Simulation summary

Q: What does AMSET without the carriers' screening of phonons (r²SCAN's bands fitted to HSE06's, with spin-orbit coupling) give for Cd$_2$Ge$_2$AsP$_3$ (space group C2, No. 5)?
A: The Fröhlich scattering fraction for electrons in the impurity-free crystal at 300 K is 93 %, the AMSET n-type PF_best/PF_worst at 300 K and the optimal doping for the best axis is 1.1, the maximum n-type power factor along the best axis at 300 K (AMSET) is 8.9 μW/(cm K²), the σ (AMSET, n$_e$ = 10¹⁹ cm⁻³, T = 300 K) is 1207 S/cm and the electron mobility at n = 10¹⁹ cm⁻³ and 300 K (AMSET) is 753 cm²/Vs.

Task: estimate the DFT-PBEsol result for Zr2ZnN (space group P63/mmc).
Answer: magnetic moment per atom 0.0 μ_B/atom

Q: What does DFT-r2SCAN give for ScIr3B2 (space group P6/mmm)?
A: The hyperbolic bandwidth is 0.00 eV, the C* is 1, the lightness index L* is 73, the CIELAB red–green component is 0.00, the CIE b* is -1 and the minimum plasma frequency over polarization directions is 3.71 eV.

Task: estimate the DFT-r2SCAN result for a (110)-oriented Ga$_3$Sc$_5$ surface (space group C2/m, No. 12).
Answer: surface formation energy 1.4 J/m^2

Task: estimate the DFT-r2SCAN result for a (001)-oriented La$_3$As$_2$Cl surface (space group Immm, No. 71).
Answer: work function 1.5 eV

Q: What does r²SCAN+rVV10 give for ZnBiCsTe$_3$ (space group Cmcm, No. 63)?
A: The maximum acousto-optic figure of merit M$_2$ for longitudinal waves is 931.84 10⁻¹⁵ s³/kg, the Brillouin figure (n⁷p²/ρv)_max is 15227 10⁻⁹ m² s/kg, the pressure dependence of the mean index of refraction d⟨n⟩/dP is 73.42 10⁻³ per GPa and the max. stress optical coefficient (SOC) is 112.7 per TPa.

Task: estimate the r²SCAN+rVV10 result for a (201)-oriented NaSbI$_4$ surface (space group C2/m, No. 12).
Answer: surface formation energy 0.2 J/m^2

Q: What does DFT-r2SCAN give for the (331) surface of Cu2HfGa (space group Fm-3m)?
A: The work function is 4.7 eV.